Formula & Space group & Theory & c66 [GPa] & experiment \\
\hline
hcp Sc & P63/mmc & DFT (r2SCAN) & 32.9 & C66 = 26.8 GPa (hcp, single crystal, 298 K) \\
rutile SnO2 & P42/mnm & DFT (r2SCAN) & 204 & C66 = 207.4 GPa (cassiterite (rutile structure), 298 K) \\
CaSnO3 (calcium stannate) & Pnma, orthorhombic & DFT (r2SCAN) & 99.2 & - \\
sillenite-type Bi12GeO20 & - & DFT (r2SCAN) & 25.3 & - \\
h-holmium manganite & - & DFT (r2SCAN) & 59.7 & - \\